amorphous InGaZnO4 cooled from the melt at 270 K/ps, Ga atom (bonded to 4 O at 1.81 to 1.86 Å), sample 3, generated by quenching, no defect introduced | LAK on r²SCAN geometries (remark: such values missed their lab check; a learned potential made the glass) | ⁷¹Ga C_Q: -8.7 MHz